| Compound | System | Method | Remark | Isotropic ¹³C hyperfine coupling a [MHz] | Axial ¹³C hyperfine coupling b (A∥ = a + 2b) [MHz] |
|---|---|---|---|---|---|
| corundum (Al₂O₃) | (C_Al + Ca_Al) complex, charge -1, spin 1/2, about C1 symmetry, nucleus: C with 3 O at 1.34 to 1.43 Å, part of the defect and with the most spin | r2SCAN on HSE06 geometries | in a test radical the isotropic part was over 25% off the all-electron value | 748 | 77.1 |